Computed values

When ScBi4Se7 (P-3m1, trigonal) is calculated with r²SCAN+SOC, the density of states within about 0.4 eV of the Fermi energy is 0.399 states/eV per atom.